First-principles data

Au_Cu (site 5 of 5) in NiCu8Al3 (C2, No. 5) (1 out of 32) was studied in r2SCAN, where its near-Fermi-level density of states (DOS, window half-width ≈ 0.4 eV) equals 0.339 states/eV per atom.
Within HSE06, Hf_Zr in ScZr2Al (P4/mmm, No. 123) (with 6.25% hafnium) is found to have a near-Fermi-level density of states (DOS, window half-width ≈ 0.4 eV) of 0.856 states/eV per atom.
Pb_Ag in LaAu4Ag2 (I4/mmm, No. 139) (with 25% lead) was studied in PBEsol, where its near-Fermi-level density of states (DOS, window half-width ≈ 0.4 eV) equals 0.412 states/eV per atom.
Within PBEsol, TaNb11 (P2/m) is found to have a near-Fermi-level density of states (DOS, window half-width ≈ 0.4 eV) of 1.392 states/eV per atom.
Nb2W2S3Se5 (Pm) was studied in HISS, where its near-Fermi-level density of states (DOS, window half-width ≈ 0.4 eV) equals 0.280 states/eV per atom.
Sc substituting for Hf (site 1 of 2) in Hf4NbC5 (C2/m) (1 in 12) was studied in HSE06, where its near-Fermi-level density of states (DOS, window half-width ≈ 0.4 eV) equals 0.158 states/eV per atom.
Within r2SCAN+rVV10, V_Au× (next to 1 Au, 12 Ni and 3 Sc) in ScNi8Au3 (R3m, No. 160) (36-site supercell) is found to have a near-Fermi-level density of states (DOS, window half-width ≈ 0.4 eV) of 1.095 states/eV per atom.
V_Ge× (5-fold site) in Ba2Pt4NiGe3 (P-4m2, No. 115) (30-site supercell) was studied in r2SCAN, where its near-Fermi-level density of states (DOS, window half-width ≈ 0.4 eV) equals 0.703 states/eV per atom.
Within vdW-DF2, Ti3Ni2Si3 (Cmcm, No. 63) is found to have a near-Fermi-level density of states (DOS, window half-width ≈ 0.4 eV) of 0.674 states/eV per atom.
Cl_Se in UOSe (uranium oxide selenide) (P4/nmm, No. 129) (with 12.5% chlorine) was studied in r2SCAN (remark: doubtful), where its near-Fermi-level density of states (DOS, window half-width ≈ 0.4 eV) equals 0.454 states/eV per atom and its spin polarisation in the vicinity of the Fermi level equals 99.30 %.
Mo_Hf in ordered Hf0.5Ti0.5Ag (P4mm, No. 99) (1 out of 8) was studied in PBEsol, where its near-Fermi-level density of states (DOS, window half-width ≈ 0.4 eV) equals 0.618 states/eV per atom.
Within LDA, PtNb2Te6 (C2/m, No. 12) is found to have a near-Fermi-level density of states (DOS, window half-width ≈ 0.4 eV) of 0.335 states/eV per atom.
Within PBEsol, FeCo9 (P-6m2, No. 187) is found to have a near-Fermi-level density of states (DOS, window half-width ≈ 0.4 eV) of 1.132 states/eV per atom, a spin polarisation in the vicinity of the Fermi level of -31.66 % and a maximum local spin moment of 2.199 Bohr magnetons.
AgAu3Al2 (Amm2, No. 38) was studied in GAM (remark: doubtful: it relaxed to a cell whose proportions differ from the given one's by over 8%), where its near-Fermi-level density of states (DOS, window half-width ≈ 0.4 eV) equals 0.256 states/eV per atom.
Within PBEsol, W_Sc in Mg2Sc2Ag3 (R-3m, No. 166) (1 out of 8) is found to have a near-Fermi-level density of states (DOS, window half-width ≈ 0.4 eV) of 0.664 states/eV per atom.
Within optB88-vdW, Sn_Ga in AuAg4Ga (Amm2, No. 38) (1 out of 6) is found to have a near-Fermi-level density of states (DOS, window half-width ≈ 0.4 eV) of 0.280 states/eV per atom.
Sn_Si in Nb3Si2 (P4/mbm, No. 127) (1 out of 12) was studied in PBEsol, where its near-Fermi-level density of states (DOS, window half-width ≈ 0.4 eV) equals 0.594 states/eV per atom.
Within TM, Ti_Sc in full-Heusler ScPd2Sn (1 out of 8) is found to have a near-Fermi-level density of states (DOS, window half-width ≈ 0.4 eV) of 0.477 states/eV per atom.
Sc4Al2As5Se (P1, No. 1) was studied in PBEsol, where its near-Fermi-level density of states (DOS, window half-width ≈ 0.4 eV) equals 0.344 states/eV per atom, its Voigt–Reuss–Hill shear modulus equals 43.16 GPa, its Hill Young's modulus E_H equals 110.0 GPa, its E_mix (ref. Sc6As5Se and Al6As5Se, both C2/m) equals 91.08 meV/atom, its Poisson's ratio (Voigt–Reuss–Hill average) equals 0.274 and its aggregate compressional wave velocity V_P equals 5.329 km/s.
ScIr6Si4 (P-6m2, No. 187) was studied in LAK, where its near-Fermi-level density of states (DOS, window half-width ≈ 0.4 eV) equals 0.302 states/eV per atom.
S_O in Fr2WOCl5 (I4mm, No. 107) (1 out of 4) was studied in LDA, where its near-Fermi-level density of states (DOS, window half-width ≈ 0.4 eV) equals 0.364 states/eV per atom.
In substituting for Al in AuAl (Cmcm) (1 in 12) was studied in TM (remark: doubtful), where its near-Fermi-level density of states (DOS, window half-width ≈ 0.4 eV) equals 0.264 states/eV per atom.
V_Hf× (13-fold site) in Hf6RuAl2 (P-62m, No. 189) (27-site supercell) was studied in HISS, where its near-Fermi-level density of states (DOS, window half-width ≈ 0.4 eV) equals 0.669 states/eV per atom.
Within rMS-RPBEl, ScTeSe (Cmcm, No. 63) is found to have a near-Fermi-level density of states (DOS, window half-width ≈ 0.4 eV) of 0.229 states/eV per atom.
Within MS1, P_C in Sc2ZrAlC (P4/mmm, No. 123) (1 out of 6) is found to have a near-Fermi-level density of states (DOS, window half-width ≈ 0.4 eV) of 0.412 states/eV per atom.
Within AM05, V_W× (site 1 of 3) in ordered W0.75Mo0.25O2 (Cm, No. 8) (36-site supercell) is found to have a near-Fermi-level density of states (DOS, window half-width ≈ 0.4 eV) of 0.274 states/eV per atom.
A neutral Ru vacancy in YbRu2Si2 (I4/mmm) (25-atom cell) was studied in revTPSS (remark: doubtful), where its near-Fermi-level density of states (DOS, window half-width ≈ 0.4 eV) equals 0.458 states/eV per atom.
Nb2TiSiC4 (P3m1, No. 156) was studied in r2SCAN, where its near-Fermi-level density of states (DOS, window half-width ≈ 0.4 eV) equals 0.414 states/eV per atom.
Within PBEsol, N_As× in LaZnAsN (P63mc, No. 186) (32-site supercell) is found to have a near-Fermi-level density of states (DOS, window half-width ≈ 0.4 eV) of 0.717 states/eV per atom.
V_Mo× (site 1 of 2) in TaW3Mo2N6 (Cm, No. 8) (36-site supercell) was studied in r2SCAN, where its near-Fermi-level density of states (DOS, window half-width ≈ 0.4 eV) equals 0.369 states/eV per atom.
Sn substituting for Mg (next to 3 Mg, 1 Pd and 3 Rh) in Mg6Rh2Pd (P-3m1) (1 in 24) was studied in HSE06, where its near-Fermi-level density of states (DOS, window half-width ≈ 0.4 eV) equals 0.278 states/eV per atom.
Zr4RhCu3 (R-3m) was studied in r2SCAN+SOC, where its near-Fermi-level density of states (DOS, window half-width ≈ 0.4 eV) equals 0.828 states/eV per atom.